Within r²SCAN, PbVTa2HfB4 in No. 71 is found to have a cell volume per atom of 13.1 Å^3/atom.

The (010) facet of AlGeAsO6 in No. 7 was studied in band alignment in G0W0 (on r2SCAN's bands) (remark: about 0.6 eV less on a face of like energy), where its G0W0 ionization potential equals 10.19 eV and its G0W0 electron affinity of the most stable surface equals 5.91 eV.